DFT results

r2SCAN gives Co47Ga16Sb in Fmm2 (remark: the magnetic order is undecided) a net magnetic moment of 1.20 μB per atom.

r2SCAN predicts that a (110)-oriented surface of Sr23BeHf4O32 in Cmmm has a surface energy of 0.57 J/m².

r2SCAN predicts that a (21-31)-oriented surface of Mg2Ni3Si Laves phase (ISPIN = 1) has a surface energy of 1.96 J/m².

HSE06 gives Sr2ZnMoO6 in P21/c (carriers: electrons) an electron mass in HSE06, in the lightest direction of 1.80 mₑ, an electron mass in HSE06, in the heaviest direction of 2.31 mₑ, an assured density-of-states mass of the electrons in HSE06 of 2.07 mₑ, a complexity factor of the electrons in HSE06 of 2.1, an assured complexity factor of the electrons in HSE06 of 1.1 and a least vertical distance from the electrons' band to the next, near its edge, in HSE06 of 0.00 eV.

r2SCAN gives TaIr3Al2 in P4/mmm a shear modulus of 149 GPa and a Young's modulus of 377 GPa.

r2SCAN+U predicts that Tl2Ni3F8 in C2/m has an elongation of the equilibrium shape of 1.1, a flatness of the equilibrium shape of 4.72, a share of the equilibrium shape on its main form of face of 68 % and a formation energy of a 5 nm particle of -2.138 eV per atom.

r2SCAN+rVV10 gives NaNbSe2 in P63/mmc a net magnetic moment of 0.00 μB per atom.

derived from HSE06, and from the study of doping limits (r2SCAN, against HSE06's band edges) gives In5P3Te3 in Cm a span between the two doping limits of 0.25 eV.

GW (G₀W₀@r2SCAN) gives CdZnSi2As4 in I-4 (start: r²SCAN) a calculated band gap of 1.79 eV.

r2SCAN+rVV10 gives a (011)-oriented surface of ZnHfN2 in Pna21 (remark: may be polar) a surface energy of 2.14 J/m².

r2SCAN gives Ne at an interstitial site in MgCu5 in R32 (remark: with the framework broken) a binding energy of one added Ne atom of -4.12 eV.

r2SCAN gives phosphorus oxynitride in I212121 a density of 2.73 g/cm³, an energy above competing phases of -57 meV/atom and a cohesive energy of 4.94 eV/atom.